Relaxed structures from a DFT study of Si on Al's site next to a vacancy of Al in AlAs (F-43m)

They can include metastable forms, forms that only their symmetry keeps from distorting, and reference structures, such as a clean host or a free molecule. Many lattices were held, and may come from another functional. Learned potentials proposed many of the starting structures, and made any amorphous part.

A supercell with the defect (30 Al, 32 As and 1 Si atoms, net moment 2 μB), relaxed in r2SCAN:
63
Lattice="0 0 11.3573 0 11.3574 0 -11.3574 0 0" pbc="T T T"
Al -11.321 0.041 0.01
Al -5.686 0.001 0.002
Al -2.82 2.833 0.006
As -9.866 1.443 1.396
As -4.257 1.42 1.42
As -7.116 4.214 1.417
As -1.381 4.267 1.387
As -9.951 7.088 1.406
As -4.279 7.077 1.4
As -7.101 9.92 1.411
As -1.415 9.946 1.413
Al -8.526 0.005 2.833
Al -2.835 0.006 2.833
Al -11.321 2.829 2.798
Al -5.686 2.838 2.838
Al -8.528 5.654 2.806
Al -2.829 5.66 2.822
Al -11.356 8.516 2.829
Al -5.676 8.514 2.825
As -7.099 7.094 4.238
As -7.1 1.428 4.276
As -1.415 1.427 4.251
As -9.946 4.263 4.251
As -4.261 4.26 4.274
As -1.418 7.099 4.258
As -9.943 9.926 4.271
As -4.264 9.945 4.251
Al -11.355 0.011 5.68
Al -5.676 0.014 5.682
Al -8.545 2.844 5.685
Al -2.83 2.849 5.693
Al -5.684 5.703 5.68
Al -0.007 5.658 5.68
Al -8.497 8.521 5.676
Al -2.839 8.528 5.668
As -9.951 1.434 7.109
As -4.279 1.44 7.119
As -7.152 4.315 7.142
As -1.408 4.256 7.114
As -9.904 7.077 7.119
As -4.25 7.104 7.093
As -1.418 9.94 7.097
As -7.1 9.958 7.103
Al -8.528 0.033 8.543
Al -2.83 0.017 8.537
Si -8.597 5.649 8.547
Al -2.827 5.683 8.515
Al -5.685 8.517 8.494
Al -0.007 8.517 8.538
Al -11.274 2.927 8.562
Al -5.72 2.857 8.58
As -1.382 1.451 9.929
As -4.242 4.26 9.937
As -7.152 7.054 9.881
As -1.407 7.083 9.942
As -9.946 9.945 9.933
As -4.262 9.922 9.937
As -7.116 1.422 9.983
As -9.713 4.187 10.009
Al -11.274 5.635 11.27
Al -5.72 5.616 11.34
Al -2.83 8.504 11.348
Al -8.546 8.511 11.352

A supercell with the defect (30 Al, 32 As and 1 Si atoms, net moment 2 μB), relaxed in HSE06:
63
Lattice="0 0 11.3573 0 11.3574 0 -11.3574 0 0" pbc="T T T"
Al -11.32 0.043 0.009
Al -2.818 2.832 0.007
Al -5.683 11.355 0.004
As -4.256 1.419 1.42
As -9.854 1.452 1.387
As -7.122 4.204 1.413
As -1.38 4.269 1.386
As -9.953 7.087 1.403
As -4.283 7.074 1.399
As -7.101 9.919 1.411
As -1.413 9.948 1.412
Al -8.526 0.005 2.834
Al -2.834 0.005 2.835
Al -11.319 2.83 2.796
Al -5.683 2.835 2.842
Al -8.531 5.653 2.805
Al -2.829 5.66 2.822
Al -11.355 8.517 2.829
Al -5.676 8.512 2.826
As -1.412 1.427 4.249
As -7.101 7.091 4.236
As -7.101 1.428 4.277
As -9.946 4.263 4.252
As -4.261 4.259 4.274
As -1.418 7.1 4.257
As -9.942 9.925 4.271
As -4.265 9.946 4.251
Al -11.355 0.01 5.68
Al -5.676 0.013 5.684
Al -8.545 2.845 5.687
Al -2.83 2.846 5.693
Al -5.685 5.702 5.679
Al -0.007 5.659 5.68
Al -8.495 8.52 5.676
Al -2.839 8.528 5.668
As -9.953 1.436 7.109
As -4.282 1.441 7.123
As -7.155 4.32 7.144
As -1.409 4.256 7.114
As -9.903 7.076 7.121
As -4.252 7.105 7.092
As -1.418 9.94 7.097
As -7.101 9.961 7.106
Al -8.532 0.034 8.543
Al -2.829 0.017 8.537
Si -8.598 5.651 8.546
Al -2.829 5.684 8.513
Al -5.685 8.517 8.494
Al -0.007 8.516 8.538
Al -11.273 2.933 8.563
Al -5.723 2.861 8.582
As -1.38 1.454 9.928
As -4.241 4.26 9.937
As -7.155 7.052 9.877
As -1.409 7.083 9.941
As -9.947 9.945 9.934
As -4.261 9.923 9.938
As -7.122 1.426 9.992
As -9.706 4.185 10.012
Al -11.273 5.634 11.264
Al -5.723 5.615 11.336
Al -8.545 8.51 11.352
Al -2.83 8.504 11.351

A supercell with the defect (30 Al, 32 As and 1 Si atoms, net moment 2 μB), relaxed in PBEsol:
63
Lattice="0 0 11.3573 0 11.3574 0 -11.3574 0 0" pbc="T T T"
Al -11.31 0.049 0.018
Al -2.82 2.829 0.01
As -9.82 1.493 1.347
As -7.185 4.156 1.346
As -4.271 1.425 1.415
As -1.376 4.264 1.388
As -9.949 7.08 1.404
As -4.282 7.073 1.399
As -7.103 9.93 1.403
As -1.414 9.95 1.414
Al -8.535 0.019 2.82
Al -2.844 0.012 2.828
Al -11.31 2.821 2.79
Al -5.709 2.86 2.814
Al -8.515 5.639 2.789
Al -2.829 5.658 2.821
Al -11.355 8.514 2.826
Al -5.68 8.519 2.818
As -1.414 1.425 4.247
As -9.942 4.263 4.247
As -7.099 7.091 4.232
As -4.268 9.947 4.25
As -7.103 1.436 4.267
As -4.269 4.258 4.267
As -1.417 7.097 4.259
As -9.943 9.929 4.267
Al -11.355 0.013 5.683
Al -5.68 0.021 5.678
Al -8.544 2.845 5.687
Al -2.831 2.853 5.693
Al -5.685 5.703 5.68
Al -0.003 5.655 5.683
Al -8.5 8.518 5.678
Al -2.84 8.53 5.667
As -9.949 1.435 7.116
As -4.282 1.441 7.124
As -1.396 4.246 7.124
As -7.148 4.313 7.146
As -9.9 7.067 7.129
As -4.244 7.101 7.096
As -1.417 9.938 7.099
As -7.099 9.964 7.106
Al -2.829 0.018 8.539
Al -2.821 5.68 8.517
Al -5.685 8.516 8.494
Al -0.003 8.514 8.542
Al -8.514 0.051 8.557
Al -5.733 2.847 8.595
Al -11.254 2.932 8.587
Si -8.593 5.635 8.562
As -1.376 1.451 9.933
As -4.241 4.258 9.939
As -7.148 7.051 9.883
As -4.27 9.93 9.939
As -9.941 9.95 9.934
As -7.184 1.494 10.04
As -1.396 7.074 9.95
As -9.644 4.129 10.067
Al -5.709 0.026 11.337
Al -11.254 5.61 11.264
Al -5.733 5.601 11.35
Al -2.831 8.504 11.344
Al -8.543 8.51 11.352

A supercell with the defect (30 Al, 32 As and 1 Si atoms, net moment 2 μB), relaxed in RPBE:
63
Lattice="0 0 11.3573 0 11.3574 0 -11.3574 0 0" pbc="T T T"
Al -11.305 0.054 0.018
Al -2.82 2.83 0.009
As -9.809 1.499 1.34
As -7.186 4.148 1.346
As -4.266 1.423 1.416
As -1.376 4.265 1.388
As -9.951 7.08 1.403
As -4.284 7.071 1.398
As -7.103 9.928 1.406
As -1.409 9.951 1.413
Al -8.535 0.02 2.819
Al -2.838 0.011 2.829
Al -11.305 2.821 2.786
Al -5.708 2.854 2.815
Al -8.516 5.638 2.787
Al -2.829 5.658 2.82
Al -11.354 8.514 2.827
Al -5.679 8.518 2.819
As -1.409 1.427 4.246
As -9.942 4.263 4.247
As -7.1 7.088 4.231
As -4.266 9.947 4.249
As -7.103 1.433 4.269
As -4.271 4.257 4.265
As -1.418 7.098 4.258
As -9.942 9.93 4.267
Al -11.354 0.013 5.683
Al -5.679 0.02 5.679
Al -8.543 2.844 5.687
Al -2.832 2.851 5.691
Al -5.685 5.701 5.68
Al -0.005 5.656 5.681
Al -8.497 8.519 5.678
Al -2.84 8.53 5.666
As -9.951 1.436 7.117
As -4.284 1.441 7.126
As -1.399 4.247 7.122
As -7.147 4.311 7.145
As -9.903 7.07 7.127
As -4.246 7.102 7.094
As -1.418 9.939 7.099
As -7.1 9.965 7.108
Al -2.829 0.019 8.539
Al -2.824 5.681 8.516
Al -5.685 8.516 8.494
Al -0.005 8.516 8.541
Al -8.516 0.052 8.559
Al -5.735 2.846 8.598
Al -11.258 2.935 8.586
Si -8.596 5.635 8.561
As -1.376 1.451 9.932
As -4.242 4.258 9.939
As -7.147 7.052 9.885
As -1.398 7.075 9.949
As -9.942 9.95 9.933
As -4.271 9.932 9.939
As -7.187 1.493 10.049
As -9.65 4.129 10.068
Al -5.708 0.024 11.342
Al -11.258 5.611 11.262
Al -2.832 8.506 11.346
Al -5.735 5.599 11.35
Al -8.544 8.51 11.352
